Computed values

Formula	Space group	Case	Theory	Remark	Result	measured
NaLaMn2As2O	P4/nmm	temperature: 300	Boltzmann equation in r²SCAN	-	mean relative phonon linewidth at room temperature (r2SCAN) 1.1 %; proportion of κ_L due to wave-like phonon tunnelling at room temperature (Boltzmann equation, r2SCAN) 2.06 %	-
LiAlSiTe4	Pm	temperature: 300	Boltzmann equation in PET-MAD, on a structure that the potential relaxed and DFT didn't	-	relative coherence contribution to the lattice thermal conductivity at room temperature (BTE, machine-learned potential) 1.00 %; relative contribution of four-phonon processes to the scattering of heat-carrying modes at room temperature, from the Boltzmann transport equation with a machine-learned potential 10.0 %; phonon mean free path at which the normalized cumulative κ_L reaches 0.5 (BTE with an MLFF, T = 300 K) 34.9 nm; κ_lat (a axis, 300 K, MLIP-BTE) 6.89 W/mK; κ_ph,b (300 K, MLIP + BTE) 10.49 W/mK; lattice thermal conductivity along the c axis at room temperature (BTE, MLIP) 1.65 W/mK	-
platinum tin sulfide (PtSnS)	P213	carriers: both	a thermal average over PBEsol's bands (fitted to HSE06's, with spin-orbit coupling)	-	hole transport effective mass m*_σ from HSE06 bands 0.363 m_0	-
tungsten oxide (WO3)	P6	-	r²SCAN+U	-	theoretical density 6.80 g/cm3; energy above the lowest-energy combination of other phases 6 meV atom⁻¹	WO3 (P21/c): density 7.16 g/cm³ (crystalline, approximate)
lead hafnium selenide (Pb2HfSe4)	Pbam	-	r²SCAN+rVV10	-	bulk modulus B_0 35 GPa	-
silver indium selenide (AgInSe2)	Pmc21	-	r²SCAN+rVV10	-	shear modulus μ 12 GPa; Young's modulus E 34 GPa	-
YAG (Y3Al5O12)	Ia-3d	-	DFT (r2SCAN)	-	shear modulus μ 113 GPa; Young's modulus E 283 GPa	shear modulus 113 GPa, Young's modulus 283.6 GPa (ceramic)
orthorhombic CaFeO3	-	-	r²SCAN+U	-	calculated band-gap energy 0.00 eV	-
potassium tungsten molybdenum telluride (KWMo2Te3)	P21/m	-	DFT (r2SCAN)	-	theoretical density 6.89 g/cm3; energy above the lowest-energy combination of other phases 0 meV atom⁻¹; cohesion energy 4.37 eV/atom; DOS at E_F 0.13 per eV per atom	-
Bi2MnTiO6	Pc	(010) surface	r²SCAN+U	-	ionization energy 5.27 eV	-
HfP2O7	P21/c	-	HSEsol	-	V/N 14.2 A^3/atom	-
calcium scandium oxide (Ca3Sc4O8)	P4332	-	DFT (r2SCAN)	-	reflectance contrast between polarisations at 633 nm 0 points; mean interband contribution to Im ε between 800 and 2500 nm 2.5; volume-normalized absorption cross-section of a small spherical particle in water, averaged over λ = 700–1350 nm 44.2 μm² per μm³; volume-normalized absorption cross-section of a small spherical particle in water, averaged over λ = 400–700 nm 5.3 μm² per μm³	-
indium aluminum arsenide (InAlAs2)	R3m	donors: 5, acceptors: 5, bias: 0.3	Kwant, on bands from HSE06 with spin-orbit coupling	-	reverse tunneling current at V_R = 0.3 V 5.3 log₁₀ of A/cm²; tunneling resistance-area product (RA) at zero bias -5.4 log₁₀ of Ω cm²; tunnel diode peak current density J_P 4 log₁₀ of A/cm²	-
intermetallic YZnSn	P63/mmc	gap: HSE06, wavelength: 365, period: 100, width: 30, height: 150	PBEsol, with independent particles	-	refractive index n of the film at 365 nm 2.94; k_film(365 nm) 2.97	-
intermetallic Au17Al12	I-43m	-	DFT (PBEsol)	-	heat of formation -0.19 eV/atom	-
Ba3Al2Ge3	P-62m	-	DFT (r2SCAN)	-	electric field gradient V_zz at the Al site 3.16 10²¹ V/m²; field-gradient asymmetry (V_xx − V_yy)/V_zz at the Al nucleus 0.00; C_Q(²⁷Al) 11.20 MHz	-
KTlZnSiTe4	I222	temperature: 300	Boltzmann equation in PET-MAD, on a structure that the potential relaxed and DFT didn't	-	relative coherence contribution to the lattice thermal conductivity at room temperature (BTE, machine-learned potential) 23.22 %; relative contribution of four-phonon processes to the scattering of heat-carrying modes at room temperature, from the Boltzmann transport equation with a machine-learned potential 29.4 %; phonon mean free path at which the normalized cumulative κ_L reaches 0.5 (BTE with an MLFF, T = 300 K) 2.8 nm; κ_lat (a axis, 300 K, MLIP-BTE) 0.21 W/mK; κ_ph,b (300 K, MLIP + BTE) 0.23 W/mK; lattice thermal conductivity along the c axis at room temperature (BTE, MLIP) 0.73 W/mK	-
tantalum vanadium carbide (TaVC2)	R-3m	(10-14) face	DFT (r2SCAN)	-	WF 3.91 eV	-
GaSiSb	P41212	(001) face	DFT (r2SCAN)	-	specific surface energy 0.78 J/m2	-
MgTa2O4	Pbcn	-	hybrid DFT (HSE06)	-	calculated band-gap energy 2.41 eV	-
strontium iron oxide (Sr2Fe2O5)	Pbam	temperature: 300	DFT (r2SCAN)	without scattering by spins	phonon thermal conductivity κ_ph in the direction where it is highest, from the Boltzmann equation with r2SCAN at room temperature 4.68 W/mK; isotopically pure average lattice thermal conductivity at room temperature (r2SCAN, BTE) 4.43 W/mK; lattice contribution to the thermal conductivity along a at room temperature (Boltzmann transport, r2SCAN functional) 4.56 W/mK; lattice contribution to the thermal conductivity along b at room temperature (Boltzmann transport, r2SCAN meta-GGA) 4.01 W/mK; κ_ph ∥ c (300 K, BTE, r2SCAN) 4.68 W/mK	-
dysprosium magnesium aluminum boride (Dy4MgAl3B16)	Pmm2	(122) face	DFT (r2SCAN)	-	specific surface energy 2.00 J/m2	-
Ba2SbF7	P21/c	-	r²SCAN+rVV10	-	bulk modulus B_0 49 GPa	-
Cu4CdZnSn2S8	P-42m	-	DFT (r2SCAN)	-	phonon thermal conductivity κ_ph in the direction where it is highest, from the Boltzmann equation with r2SCAN at room temperature 7.42 W/mK	-